Simulation summary

We ran r2SCAN meta-GGA on a (100) film of TiCo2Al (about 9 Å thick (on the ordered crystal's own axes), with Ni for the outermost Al) (remark: doubtful: the cells may be in different spin or electronic states, so their differences needn't come from the stated change) and found that its net moment is 0.35 μB/atom. When a slab model of the (101) surface of CaCu$_4$Zn$_4$ (about 11 Å thick (on the ordered crystal's own axes), with Mn for the outermost Cu) is calculated with r2SCAN meta-GGA, the net moment is 0.34 μB/atom. We ran r2SCAN meta-GGA on Ti$_5$Co$_4$Cu (110) (P4/mmm) (4.1 Å film) (remark: doubtful) and found that its net moment is 0.10 μB/atom. When Ni$_8$Cu$_3$ (C2/m) is calculated with r2SCAN meta-GGA, the net moment is 0.45 μB/atom. We ran mTASK on a free-standing 2D crystal of MnPdO$_4$ (C2/m) (2 layers) (remark: not the ground state) and found that its net moment is 0.50 μB/atom. We ran r2SCAN meta-GGA on a slab model of the (110) surface of MnAl$_4$ (about 9 Å thick ({210} on the underlying cubic axes), with In for the outermost Al) and found that its net moment is 0.50 μB/atom. When the (001) surface of Cr2Rh3Pt4 (C2/m) (7.6 Å film) is calculated with DFT-LDA (remark: not the ground state), the net moment is 0.35 μB/atom. We ran HSE06 hybrid DFT on Co$_4$PtNi$_8$ (100) (C2/m) (7.8 Å film) and found that its net moment is 1.19 μB/atom.